Calculated properties

At the HSE06 ΔSCF level, a Si atom (bonded to 1 O at 1.63 Å, 1 F at 1.77 Å and 2 Si at 2.32 Å; bonded to the added F; 1.1 Å into the Si from the interface) at a regular Si-Si bond with added F (charge +1; 0.2 Å into the amorphous SiO2 from the interface) in a stack of SiO2 on Si(001) (remark: atoms' shifts narrowly missed their lab check; one small model of the interface; the frozen core made Si's shifts 12% too large in test molecules) shows a core-level Si 2p binding-energy shift (relative to the mean line inside the Si without the defect) of 2.97 eV.
According to HSE06 on r²SCAN geometries, an O atom (bonded to 3 Ga; 2.69 Å from the defect) at an O vacancy with one H 3.7 Å away (charge -1; as H on metal; the missing O was bonded to 1 In and 2 Ga; the metals nearest to the vacant site are In at 1.5 Å, In at 2.0 Å, In at 2.4 Å, In at 3.3 Å and Ga at 3.3 Å) in amorphous In-Ga mixed oxide with a molar In-to-Ga ratio of 1:1 (remark: such values missed their lab check; a learned potential made the glass; it may ionize in a larger cell; metals trap two of the electrons, and in HSE06 such forms are almost never as stable as charge +1) has a quadrupole coupling C_Q of ¹⁷O of 6.26 MHz.
According to transition-state theory on HSE06-D3(BJ)//r²SCAN+rVV10 with a ωB97M-V cluster correction, the reaction O-SiH3* + glycol → O-SiH2(OCH2CH2OH)* + H2 (co-reactant's ligand exchange; following O-H* + SiH3(NiPr2) → O-SiH3* + HNiPr2; the grafted Si is bonded to one O of the surface) on OH-terminated α-cristobalite SiO$_{2}$(101) with 4.9 OH nm⁻² as single silanols (1.63 nm² cell) (remark: r2SCAN+rVV10 missed its lab check on barriers; a higher saddle may lie on the way) has a log10 of the rate of crossing the barrier in s⁻¹ (from the gas at 1 Torr, per free site, 100 °C) of -9.8, a log10 of the rate of crossing the barrier in s⁻¹ (from the gas at 1 Torr, per free site, 200 °C) of -8.1, a log10 of the rate of crossing the barrier in s⁻¹ (from the gas at 1 Torr, per free site, 300 °C) of -7.0, a log10 of the rate of crossing the barrier in s⁻¹ (from the gas at 1 Torr, per free site, 400 °C) of -6.1, a log10 of the rate constant of crossing the barrier in s⁻¹ (from the adsorbed state, 100 °C) of -8.6 and a log10 of the rate constant of crossing the barrier in s⁻¹ (from the adsorbed state, 200 °C) of -4.2.
According to r²SCAN, V_O+NH near the interface of amorphous HfO$_{2}$ on amorphous In$_{2}$O$_{3}$ (0.0 Å into the amorphous HfO2 from interface 1) (remark: one site in one model; a metastable level in HSE06; the glass itself may hold the carrier; the passivant doesn't stay bonded at the defect; the defect moves or rebonds away from this site; a nearby site is lower; a lower state of another sort isn't counted; includes a wider rearrangement of the stack; its depth differs with its charge; the same calculation in HSE06 missed its lab check) has a transition level above valence band of amorphous In2O3 (+4/+3) of 0.44 eV.
According to r²SCAN+rVV10//rev-vdW-DF2, the reaction HCHO* → CH2* + O* on Ru(0001) precovered with 1.9 (Cp) per nm² (1.59 nm² cell) (remark: the same calculation in rev-vdW-DF2 missed its lab check on clean surfaces' barriers; any barrier to entering the layer is left out) has an energy of the transition state relative to the gas-phase reactant of -0.64 eV.
At the r²SCAN level, Lu on Hf's site next to Ta on Hf's site in monoclinic HfO2 (space group P21/c) (in its lowest form at each charge) (remark: not checked against measurements) shows a relaxation volume (charge -1, Fermi level at the valence band top) of 4.0 Å³ and a relaxation volume (charge -1, Fermi level at the conduction band bottom) of 3.2 Å³.
According to binary-encounter-Bethe (BEB) theory on G0W0 levels//ωB97X-D3(BJ), gaseous Ta(NtBu)F3 (name: (tert-butylimido)trifluorotantalum) (remark: not checked against measurements) has an electron-impact ionization rate coefficient (Maxwellian electrons, kT = 2 eV) of 3e-16 m³/s, an electron-impact ionization rate coefficient (Maxwellian electrons, kT = 3 eV) of 2.8e-15 m³/s, an electron-impact ionization rate coefficient (Maxwellian electrons, kT = 5 eV) of 2.1e-14 m³/s and an electron-impact ionization rate coefficient (Maxwellian electrons, kT = 10 eV) of 1.2e-13 m³/s.
At the RPBE//rev-vdW-DF2 level, the reaction MoH2(EtCp)2* → MoH2(cyclo[C(CHCH3)CHCHCHCH])(EtCp)* + H* on Mo(110) precovered with 1.7 (EtCp) per nm² (1.75 nm² cell) (remark: an adsorbate's ring lies on the surface, and has nearly left its metal) shows an activation barrier from the adsorbed reactant of 1.14 eV.
At the LAK on r²SCAN geometries level, an In atom (bonded to 6 O; 3.48 Å from the defect) at an O vacancy holding two H (charge +2; as one H on metal and a hydroxyl; the missing O was bonded to 3 Ga; nearest metals Ga at 1.9 Å, Ga at 2.2 Å, Ga at 2.3 Å, In at 3.5 Å and Ga at 3.7 Å) in amorphous In-Ga mixed oxide with a molar In-to-Ga ratio of 1:5 (remark: such values missed their lab check, which had only other elements; a learned potential made the glass) shows a quadrupole coupling C_Q of ¹¹⁵In of 168 MHz.
At the GGA-PBEsol level, diffusion of the pair of substitutional S and a vacancy on Cu sites along the coincidence interface of Al-terminated θ-CuAl2(001) with TiN(001) (matched at 1:4 surface cells, rotated by 0°, TiN strained by 0.3% and 0.3%) (remark: the same calculation in r2SCAN missed its lab check; an idealized interface; a path might leave an antisite behind; the defect's lowest form includes an antisite, and might come apart; a lower path may exist) shows a migration barrier in the easiest direction minus the bulk's of 0.60 eV and a migration barrier in the easiest direction minus the bulk's, plus the segregation energy of 0.49 eV.
At the GGA-PBEsol level, WC (tungsten carbide) (space group P$\bar{6}$m2) (WC-type structure, in shear on (10-11) along [-12-10], other stresses relaxed) (remark: the same calculation in r2SCAN missed its lab check) shows an ideal shear strength (first peak of the true stress) of 38.7 GPa.
At the harmonic transition-state theory on RPBE//rev-vdW-DF2 level, the cleavage of AlH(CH$_{3}$)$_{2}$I* into AlH(CH$_{3}$)$_{2}$* and I* on the Al/Cu-terminated (101) surface of θ-phase CuAl$_{2}$ (remark: the barrier may be far too high, as the path may not begin at the reactant's lowest pose) shows a log10 of the backward rate constant in s⁻¹ (300 °C, per site at unit coverages) of 8.6.
At the ωB97M-V//ωB97X-D3(BJ) level, the gas-phase dissociative electron attachment e⁻ + SeMe(OtBu) → SeMe + OtBu⁻ (remark: not checked against measurements) shows a thermochemical threshold energy at 0 K of 0.48 eV.
At the r²SCAN+rVV10 level, $\mathrm{I_{Se}}$ in paraguanajuatite (bismuth selenide) (on the 6c site with 3 Bi neighbours at a mean 2.85 Å) shows a Bader charge of the I atom (defect charge +1) of -0.36 e.
At the r²SCAN ΔSCF on r²SCAN+rVV10 geometries level, an O atom (bonded to C and Ti) of intact adsorbed Ti(OiPr)4 on bare, unpassivated (0001) surface of the α polymorph of Al$_{2}$O$_{3}$ (coverage 0.73 per nm²) (remark: not checked against measurements) shows a core-level O 1s binding-energy shift (relative to O bonded to C and Ti in gaseous Ti(OiPr)4) of -0.11 eV and an initial-state part of the O 1s shift (relative to O bonded to C and Ti in gaseous Ti(OiPr)4) of 1.06 eV.
At the LAK on r²SCAN geometries level, an O atom (bonded to 1 In and 2 Ga; 2.86 Å from the defect) at an O vacancy (charge +2; the missing O was bonded to 2 Ga and 1 Zn; nearest metals Ga at 1.9 Å, Zn at 2.1 Å, Ga at 2.6 Å, Ga at 3.2 Å and Zn at 3.3 Å) in amorphous In-Ga-Zn-O (In:Ga:Zn = 1:3:2) (remark: such values missed their lab check; a learned potential made the glass) shows a quadrupole coupling C_Q of ¹⁷O of 4.63 MHz.
According to r²SCAN-D4/SMD//B3LYP-D4, the aqueous cleavage of the Ge-Ge bond of GeH2-Ge on an edge of a ten-atom cage cut from germanium and capped with H, as on a (100) face (a cluster model of germanium) by F⁻ (3 further explicit waters, etchant at 1 mol/L, direct path with no adduct) (remark: this method missed its lab check; the change with temperature is unreliable; ωB97M-V's barriers for Ge and SiGe are far above those from measured etch rates) has a log10 of the Eyring rate per bond in s⁻¹ (80 °C, 1 mol/L of etchant) of -9.8.
At the r²SCAN level, $\mathrm{Hf_{Zr}}$-$\mathrm{Al_{Zr}}$ in monoclinic zirconia (space group P2$_{1}$/c) (charge -1) (remark: such values missed their lab check) shows an initial-state O 1s binding-energy shift from the perfect crystal (one atom 1.2 Å from the defect's centre) of -0.42 eV, an initial-state O 1s binding-energy shift from the perfect crystal (one atom 1.3 Å from the defect's centre) of -0.45 eV, an initial-state O 1s binding-energy shift from the perfect crystal (one atom 2.4 Å from the defect's centre) of -0.22 eV, an initial-state O 1s binding-energy shift from the perfect crystal (one atom 2.5 Å from the defect's centre) of -0.41 eV, an initial-state O 1s binding-energy shift from the perfect crystal (one atom 2.6 Å from the defect's centre) of -0.12 eV and an initial-state O 1s binding-energy shift from the perfect crystal (one atom 2.7 Å from the defect's centre) of -0.32 eV.
At the r²SCAN level, a single F atom inserted into amorphous Ir$_{45}$Ta$_{55}$ (mean over cells, at the most stable site) (remark: a most stable site has a host atom moved to another place, and a lower one may have been missed; a learned potential made the glass) shows a distance from F to the nearest host atom of 2.11 Å and a coordination number of F of 3.3.
At the r²SCAN+rVV10 on rev-vdW-DF2 geometries level, an ordered monolayer of the carboxylic acid C19H38O2 (R-COOH → RCOO* + ½ H2, R = octadecyl) on unpassivated tetragonal W$_{2}$N(001) slab with the β-Mo$_{2}$N structure (5.46 molecules per nm², 1 per cell) (remark: not checked against measurements; the uncoated surface has a lower, rebuilt form) shows a reaction energy per molecule (from the uncoated surface and the gas, negative if favourable) of -4.56 eV.
At the binary-encounter-Bethe (BEB) theory on G0W0 levels//ωB97X-D3(BJ) level, gaseous As(NH2)2 (name: diamidoarsenic) (remark: this method missed its lab check) shows a peak total electron-impact ionization cross section of 10.0 Å².
At the r²SCAN on HSE06 geometries level, $\mathrm{Al_{Ge}}$-$\mathrm{Al_{Ge}}$ in alpha-quartz germanium dioxide (charge -1, spin 1/2, about C1 symmetry, nucleus: O with 2 Al at 1.83 to 1.84 Å, with the most spin) (remark: in a test radical the isotropic part was over 25% off the all-electron value) shows an isotropic ¹⁷O hyperfine coupling a of -94.6 MHz and an axial ¹⁷O hyperfine coupling b (A∥ = a + 2b) of -122 MHz.
According to LAK on r²SCAN geometries, an O atom (bonded to 2 In and 2 Zn at 1.96 to 2.28 Å) in amorphous In-Zn oxide (In:Zn = 1:3) (defect-free, quenched sample 7) (remark: such values missed their lab check; a learned potential made the glass) has a quadrupole coupling C_Q of ¹⁷O of 2.94 MHz.
According to r²SCAN+rVV10, the polar Pca2₁ phase of Hf$_{0.5}$Zr$_{0.5}$O$_{2}$ with 3.12 cat.% Be and compensating vacancies on 1.56% of O sites ((111) film at -2% biaxial strain, one quasi-random Zr16Hf15BeO63 cell) has a mean polar displacement of the anions from their fluorite sites of 0.261 Å.